Computed values

We ran PBEsol on HSE06 geometries on Nb replacing Hf (Nb_Hf) in monoclinic HfO2 in P2_1/c (charge 0, spin 1/2, about C1 symmetry, nucleus: O with 1 Nb at 2.00 Å and 2 Hf at 2.07 to 2.13 Å, 2.0 Å from the atom with the most spin) and found that its isotropic ¹⁷O hyperfine coupling a is 4.32 MHz, its axial ¹⁷O hyperfine coupling b (A∥ = a + 2b) is -3.37 MHz and its net spin on the atom (in its Voronoi cell) is 0.028 electrons.